[MACE-MPA-0 (machine-learned potential)] MgPtPdGa (space group Pmmm): formation energy from the elements = -0.8 eV per atom
[optB88-vdW] ZrWSe2Te2 (space group P3m1): atomic volume = 26 Å3/atom